| formula | space group | case | functional | remark | overall reaction energy per atom removed [eV] |
|---|---|---|---|---|---|
| amorphous HfOF2 | - | reaction Hf* + 4 F* + Zn(C2H5)2(g) → Hf vacancy + HfF3(C2H5)(g) + ZnF(C2H5)(g) at a top Hf atom (originally bonded to 6 F), 1.39 nm² slab cell | HSE06-D3(BJ)//r²SCAN+rVV10 | r2SCAN+rVV10 missed its lab check on which materials etch; one site of one small amorphous model | 3.56 |
| LaCl3 bulk phase | P63/m | etch reaction LaCl3(s) + 2 PEt3(g) → LaCl3(PEt3)2(g) | rev-vdW-DF2//r²SCAN+rVV10 | only r2SCAN+rVV10 has a lab check's verdict | 0.98 |